Relaxed structures from a DFT study of AlCl3 adsorbed on Al-terminated RuAl(100) precovered with 2.5 Me-amd per nm²

They can include metastable forms and reference structures, such as a clean host or a free molecule. Learned potentials proposed many of the starting structures, and made any amorphous part.

A slab (Al73C16Cl3H36N8Ru54), relaxed in rev-vdW-DF2 with the first 72 atoms held:
190
Lattice="12.6974 0 0 0 12.6974 0 0 0 30" pbc="T T F"
Al 0 0 6
Al 4.233 0 6
Al 8.465 0 6
Al 2.116 2.116 6
Al 6.349 2.116 6
Al 10.581 2.116 6
Al 0 4.233 6
Al 4.233 4.233 6
Al 8.465 4.233 6
Al 2.116 6.349 6
Al 6.349 6.349 6
Al 10.581 6.349 6
Al 0 8.465 6
Al 4.233 8.465 6
Al 8.465 8.465 6
Al 2.116 10.581 6
Al 6.349 10.581 6
Al 10.581 10.581 6
Ru 2.116 0 7.496
Ru 6.349 0 7.496
Ru 10.581 0 7.496
Ru 0 2.116 7.496
Ru 4.233 2.116 7.496
Ru 8.465 2.116 7.496
Ru 2.116 4.233 7.496
Ru 6.349 4.233 7.496
Ru 10.581 4.233 7.496
Ru 0 6.349 7.496
Ru 4.233 6.349 7.496
Ru 8.465 6.349 7.496
Ru 2.116 8.465 7.496
Ru 6.349 8.465 7.496
Ru 10.581 8.465 7.496
Ru 0 10.581 7.496
Ru 4.233 10.581 7.496
Ru 8.465 10.581 7.496
Al 0 0 8.993
Al 4.233 0 8.993
Al 8.465 0 8.993
Al 2.116 2.116 8.993
Al 6.349 2.116 8.993
Al 10.581 2.116 8.993
Al 0 4.233 8.993
Al 4.233 4.233 8.993
Al 8.465 4.233 8.993
Al 2.116 6.349 8.993
Al 6.349 6.349 8.993
Al 10.581 6.349 8.993
Al 0 8.465 8.993
Al 4.233 8.465 8.993
Al 8.465 8.465 8.993
Al 2.116 10.581 8.993
Al 6.349 10.581 8.993
Al 10.581 10.581 8.993
Ru 2.116 0 10.489
Ru 6.349 0 10.489
Ru 10.581 0 10.489
Ru 0 2.116 10.489
Ru 4.233 2.116 10.489
Ru 8.465 2.116 10.489
Ru 2.116 4.233 10.489
Ru 6.349 4.233 10.489
Ru 10.581 4.233 10.489
Ru 0 6.349 10.489
Ru 4.233 6.349 10.489
Ru 8.465 6.349 10.489
Ru 2.116 8.465 10.489
Ru 6.349 8.465 10.489
Ru 10.581 8.465 10.489
Ru 0 10.581 10.489
Ru 4.233 10.581 10.489
Ru 8.465 10.581 10.489
Al 2.116 2.119 11.943
Al 8.463 8.464 11.948
Al 4.241 0.001 11.96
Al 8.464 0.011 11.959
Al 6.367 2.106 11.984
Al 10.565 2.128 11.984
Al 4.232 4.249 11.964
Al 8.466 4.223 11.963
Al 12.687 4.236 11.966
Al 6.35 6.336 11.965
Al 10.59 6.345 11.967
Al 2.116 6.359 11.96
Al 0.013 8.453 11.983
Al 4.218 8.474 11.984
Al 2.117 10.569 11.955
Al 6.343 10.58 11.963
Al 10.578 10.593 11.96
Al 12.696 12.686 11.957
Ru 2.145 0.004 13.494
Ru 10.586 0.032 13.537
Ru 4.246 2.112 13.492
Ru 12.685 2.126 13.493
Ru 2.086 4.231 13.503
Ru 6.342 4.201 13.545
Ru 10.6 4.25 13.538
Ru 12.681 6.33 13.535
Ru 4.238 6.382 13.546
Ru 8.496 6.351 13.511
Ru 6.335 8.473 13.505
Ru 10.592 8.455 13.496
Ru 4.253 10.604 13.52
Ru 8.431 10.578 13.507
Ru 12.691 10.55 13.535
Ru 6.328 12.674 13.526
Ru 8.466 2.118 13.576
Ru 2.113 8.465 13.565
Al 0.026 0.002 14.734
Al 2.118 2.116 14.726
Al 8.481 4.243 14.743
Al 2.1 6.339 14.738
Al 8.465 8.465 14.739
Al 2.137 10.59 14.724
Al 10.555 10.58 14.737
Al 8.446 12.689 14.732
Al 4.207 4.232 14.755
Al 6.372 6.35 14.752
Al 4.259 0.028 14.926
Al 6.316 2.047 14.948
Al 12.666 4.2 14.946
Al 10.62 6.379 14.942
Al 6.311 10.549 14.949
Al 10.616 2.173 14.957
Al 12.664 8.41 14.954
Al 4.262 8.535 14.951
N 4.294 0.322 16.859
N 6.021 1.913 16.884
N 10.942 2.242 16.9
N 12.597 3.909 16.887
N 10.75 6.625 16.881
N 12.346 8.346 16.896
N 4.453 8.721 16.891
N 6.167 10.323 16.89
H 2.719 7.562 17.029
H 9.272 1.01 17.139
H 7.727 3.098 17.137
H 9.74 4.806 17.073
H 0.97 5.689 17.111
H 1.224 9.699 17.118
H 3.136 11.296 17.076
H 7.486 11.936 17.051
C 5.036 1.236 17.502
C 11.893 2.961 17.524
C 11.435 7.58 17.525
C 5.342 9.484 17.546
C 3.343 12.224 17.635
C 10.166 1.302 17.712
C 6.827 2.815 17.706
C 0.772 4.772 17.69
C 9.927 5.71 17.676
C 3.567 7.854 17.671
C 0.361 9.341 17.7
C 7.061 11.15 17.697
H 2.377 0.044 17.79
H 10.721 0.373 17.943
H 1.749 4.309 17.922
H 12.437 10.227 17.932
H 6.294 3.752 17.956
H 8.95 6.14 17.951
H 4.072 6.929 17.996
H 7.906 10.574 18.12
H 6.543 11.665 18.522
H 7.164 2.351 18.648
H 0.304 5.089 18.635
H 10.434 5.376 18.596
H 3.141 8.348 18.555
H 0.751 8.926 18.643
H 3.741 11.921 18.615
H 9.815 1.747 18.656
C 4.738 1.575 18.939
C 12.191 2.67 18.979
C 11.163 7.825 18.993
H 4.712 2.677 19.054
C 5.437 9.434 19.054
H 12.09 1.598 19.187
H 11.194 8.899 19.218
H 3.771 1.193 19.276
H 0.509 2.975 19.251
H 10.18 7.447 19.292
Cl 6.681 6.291 19.36
H 6.486 9.361 19.368
H 4.909 8.585 19.489
H 5.031 10.359 19.498
H 5.514 1.219 19.634
H 11.922 7.341 19.631
H 11.492 3.197 19.65
Al 5.091 5.105 20.219
Cl 3.33 6.2 20.796
Cl 5.804 3.731 21.697

A slab (Al72C16H36N8Ru54), relaxed in rev-vdW-DF2 with the first 72 atoms held:
186
Lattice="12.6974 0 0 0 12.6974 0 0 0 27.5" pbc="T T F"
Al 0 0 6
Al 4.233 0 6
Al 8.465 0 6
Al 2.116 2.116 6
Al 6.349 2.116 6
Al 10.581 2.116 6
Al 0 4.233 6
Al 4.233 4.233 6
Al 8.465 4.233 6
Al 2.116 6.349 6
Al 6.349 6.349 6
Al 10.581 6.349 6
Al 0 8.465 6
Al 4.233 8.465 6
Al 8.465 8.465 6
Al 2.116 10.581 6
Al 6.349 10.581 6
Al 10.581 10.581 6
Ru 2.116 0 7.496
Ru 6.349 0 7.496
Ru 10.581 0 7.496
Ru 0 2.116 7.496
Ru 4.233 2.116 7.496
Ru 8.465 2.116 7.496
Ru 2.116 4.233 7.496
Ru 6.349 4.233 7.496
Ru 10.581 4.233 7.496
Ru 0 6.349 7.496
Ru 4.233 6.349 7.496
Ru 8.465 6.349 7.496
Ru 2.116 8.465 7.496
Ru 6.349 8.465 7.496
Ru 10.581 8.465 7.496
Ru 0 10.581 7.496
Ru 4.233 10.581 7.496
Ru 8.465 10.581 7.496
Al 0 0 8.993
Al 4.233 0 8.993
Al 8.465 0 8.993
Al 2.116 2.116 8.993
Al 6.349 2.116 8.993
Al 10.581 2.116 8.993
Al 0 4.233 8.993
Al 4.233 4.233 8.993
Al 8.465 4.233 8.993
Al 2.116 6.349 8.993
Al 6.349 6.349 8.993
Al 10.581 6.349 8.993
Al 0 8.465 8.993
Al 4.233 8.465 8.993
Al 8.465 8.465 8.993
Al 2.116 10.581 8.993
Al 6.349 10.581 8.993
Al 10.581 10.581 8.993
Ru 2.116 0 10.489
Ru 6.349 0 10.489
Ru 10.581 0 10.489
Ru 0 2.116 10.489
Ru 4.233 2.116 10.489
Ru 8.465 2.116 10.489
Ru 2.116 4.233 10.489
Ru 6.349 4.233 10.489
Ru 10.581 4.233 10.489
Ru 0 6.349 10.489
Ru 4.233 6.349 10.489
Ru 8.465 6.349 10.489
Ru 2.116 8.465 10.489
Ru 6.349 8.465 10.489
Ru 10.581 8.465 10.489
Ru 0 10.581 10.489
Ru 4.233 10.581 10.489
Ru 8.465 10.581 10.489
Al 8.466 4.226 11.947
Al 10.58 10.588 11.947
Al 8.447 0.005 11.976
Al 12.678 0.009 11.971
Al 2.137 2.127 11.988
Al 6.368 2.108 11.972
Al 10.599 2.11 11.975
Al 0.005 4.23 11.957
Al 4.222 4.225 11.956
Al 2.114 6.341 11.97
Al 6.347 6.348 11.952
Al 10.593 6.342 11.955
Al 0.002 8.467 11.952
Al 4.234 8.472 11.97
Al 8.454 8.473 11.955
Al 2.127 10.587 11.956
Al 6.344 10.584 11.958
Al 4.212 12.687 11.989
Ru 2.08 0.021 13.53
Ru 6.315 0.024 13.531
Ru 10.546 0.022 13.536
Ru 0.035 2.094 13.53
Ru 4.268 2.095 13.533
Ru 8.501 2.095 13.535
Ru 6.352 4.199 13.499
Ru 10.582 4.204 13.513
Ru 0.031 6.358 13.539
Ru 4.214 6.357 13.507
Ru 8.472 6.353 13.513
Ru 2.135 8.454 13.509
Ru 6.319 8.457 13.539
Ru 10.574 8.462 13.514
Ru 8.464 10.611 13.517
Ru 12.693 10.616 13.5
Ru 2.116 4.241 13.556
Ru 4.233 10.571 13.557
Al 4.237 4.231 14.73
Al 8.462 4.216 14.726
Al 12.691 4.211 14.728
Al 6.334 6.315 14.73
Al 10.6 6.327 14.748
Al 0.015 8.501 14.731
Al 2.11 10.582 14.728
Al 6.354 10.605 14.731
Al 10.585 10.598 14.729
Al 8.446 8.487 14.75
Al 4.166 0.016 14.935
Al 8.405 0.032 14.948
Al 12.639 0.03 14.941
Al 2.18 2.1 14.939
Al 6.408 2.089 14.941
Al 10.642 2.086 14.945
Al 2.148 6.387 14.96
Al 4.204 8.421 14.955
N 3.866 0.115 16.889
N 8.111 0.129 16.907
N 12.352 0.123 16.898
N 2.477 2 16.899
N 6.713 2.013 16.896
N 10.943 2 16.903
N 2.202 6.757 16.914
N 4.166 8.042 16.908
H 5.893 3.93 16.989
H 0.236 6.054 16.981
H 6.04 8.966 17.024
H 0.503 10.917 17.007
H 4.646 10.893 16.964
H 1.138 3.588 17.056
H 9.585 3.581 17.058
H 9.454 11.232 17.062
C 3.211 1.084 17.545
C 7.378 1.049 17.552
C 11.69 1.091 17.55
C 3.196 7.385 17.563
C 10.294 3.036 17.701
C 1.865 3.059 17.69
C 6.146 3.11 17.68
C 1.006 6.403 17.685
C 5.341 8.435 17.687
C 0.261 11.749 17.687
C 4.422 11.71 17.664
C 8.767 11.797 17.71
H 2.604 3.816 18.022
H 11.009 3.787 18.09
H 5.889 7.559 18.082
H 8.051 11.063 18.13
H 5.219 2.828 18.21
H 0.583 7.274 18.217
H 5.363 11.973 18.183
H 1.203 12.056 18.176
H 6.86 3.519 18.416
H 1.179 5.598 18.42
H 3.71 11.308 18.409
H 5.098 9.098 18.536
H 12.275 11.347 18.455
H 9.362 12.213 18.54
H 9.723 2.63 18.552
H 1.326 2.684 18.575
C 7.303 0.993 19.067
C 3.299 1.148 19.06
C 11.782 1.171 19.063
C 3.254 7.354 19.076
H 4.16 0.59 19.441
H 12.652 0.632 19.449
H 3.385 2.186 19.406
H 11.852 2.215 19.396
H 4.218 6.938 19.407
H 7.247 12.653 19.421
H 2.395 0.729 19.533
H 10.886 0.741 19.542
H 8.2 1.44 19.529
H 6.433 1.532 19.452
H 2.457 6.754 19.518
H 3.19 8.373 19.491
